DFT results

Crystal  Space group  System  Method  Remark  Density of states within about 0.4 eV of the Fermi level [states/eV per atom]
TiAl3  I4/mmm  bismuth-for-titanium substitution (BiTi) (site 2 of 2), doped with 25% bismuth  HSE12s  -  0.291
Hf2ZrMo3N6  P-62m  -  HSE06 hybrid DFT  -  0.166
La2Ir4Ge3Si  C222  -  SG4  -  0.534
Zr4BN2  Cmcm  carbon-for-nitrogen substitution (CN), 1 out of 12  MGGAC  -  0.397
Y2InSn2  P4/mbm  neutral Y-on-In antisite, 30-atom cell  HSEsol  -  0.492
La8FeGa2  P-1  barium-for-lanthanum substitution (BaLa) (next to 4 Ga and 10 La), 1 out of 24  r²SCAN+rVV10+SOC  -  0.902
TiTa3V8  P3m1  neutral vanadium vacancy defect (Va_V) (site 2 of 4), cell size N_atoms = 36  GAM  -  1.333
Sc3Zr3FeBi2  P-62m  tungsten-for-zirconium substitution (WZr), doped with 16.7% tungsten  HSE12s+SOC  doubtful: the cells may differ in a second way, such as a distortion that only some of them made, so their differences needn't come from the stated change  0.587